When the H-vacancy pair (Hᵢ–v_O) in quartz-type germanium dioxide (charge 0, spin 1/2, about C1 symmetry, nucleus: Ge with 3 O at 1.79 to 1.81 Å, with the most spin) is calculated with r²SCAN on HSE06 geometries (remark: this charge is never the stable one), the ⁷³Ge quadrupolar coupling constant is 34.1 MHz and the site spin magnetisation (Voronoi-cell integration) is 0.370 electrons.